Q: What does TASK on r2SCAN geometries give for Si-substituted GaSb (F-43m, 3.12% Si occupancy on the Sb site, 5.5×10²⁰ cm⁻³) (neutral dopants in a periodic supercell, lattice constants fixed at the undoped r2SCAN+rVV10 values, without SOC) (remark: not checked against measurements)?
A: The E_c(L) − E_CBM in the undoped host is 0.225 eV, the conduction valley shift (E_L − E_c)_doped − (E_L − E_c)_undoped is -0.021 eV, the height of the valley at 0.81 of the Γ-to-X distance above the bottom of the conduction band in the pure host is 0.684 eV and the energy shift upon doping of the conduction valley at 0.81 of the Γ–X distance, measured from the band edge is -0.031 eV.